Simulation summary

Compound; Space group; Functional; Result
Ba4Fe4MoO4(SO4)7; P1; r²SCAN+U; density ρ 3.97 g/cc
YCu8; R-3m; DFT (r2SCAN); "density ρ 8.17 g/cc; E_hull (compound itself excluded from the hull) 12 meV/atom; crystal binding energy relative to isolated atoms 4.04 eV atom⁻¹; DOS at E_F 0.43 per eV per atom"
Au2Ta12N11; P63/mmc; DFT (r2SCAN); "density ρ 15.60 g/cc; E_hull (compound itself excluded from the hull) 36 meV/atom; crystal binding energy relative to isolated atoms 7.37 eV atom⁻¹; DOS at E_F 0.06 per eV per atom"
Pd2GaAlOs4As4Te6; P-1, triclinic; r²SCAN+rVV10; "density ρ 9.77 g/cc; E_hull (compound itself excluded from the hull) 75 meV/atom; crystal binding energy relative to isolated atoms 4.57 eV atom⁻¹"
TlNbO3; Fd-3m; DFT (r2SCAN); "density ρ 7.55 g/cc; E_hull (compound itself excluded from the hull) 6 meV/atom; crystal binding energy relative to isolated atoms 5.71 eV atom⁻¹"
Rb6In2NHS5; P1, triclinic; r²SCAN+rVV10; "density ρ 3.54 g/cc; E_hull (compound itself excluded from the hull) 33 meV/atom; crystal binding energy relative to isolated atoms 3.24 eV atom⁻¹"
NaMo3Se3; P63/m; r²SCAN+rVV10; "density ρ 6.28 g/cc; E_hull (compound itself excluded from the hull) -29 meV/atom; crystal binding energy relative to isolated atoms 4.63 eV atom⁻¹"
BaLaInHfO6; Pc, monoclinic; DFT (r2SCAN); "density ρ 7.72 g/cc; E_hull (compound itself excluded from the hull) 30 meV/atom; crystal binding energy relative to isolated atoms 6.37 eV atom⁻¹"
Pt3PbSb2; Cmcm; DFT (r2SCAN); "density ρ 13.42 g/cc; E_hull (compound itself excluded from the hull) 12 meV/atom; crystal binding energy relative to isolated atoms 4.55 eV atom⁻¹; DOS at E_F 0.43 per eV per atom"
LaTa2Ru3; R3m, rhombohedral; DFT (r2SCAN); "density ρ 11.83 g/cc; E_hull (compound itself excluded from the hull) 322 meV/atom; crystal binding energy relative to isolated atoms 6.53 eV atom⁻¹; DOS at E_F 0.61 per eV per atom"
Pb7TcS24; Cm, monoclinic; r²SCAN+rVV10; "density ρ 4.75 g/cc; E_hull (compound itself excluded from the hull) 139 meV/atom; crystal binding energy relative to isolated atoms 3.40 eV atom⁻¹"
KSc2Hf3B8O2; R-3m, rhombohedral; DFT (r2SCAN); "density ρ 7.50 g/cc; E_hull (compound itself excluded from the hull) 65 meV/atom; crystal binding energy relative to isolated atoms 6.67 eV atom⁻¹; DOS at E_F 0.23 per eV per atom"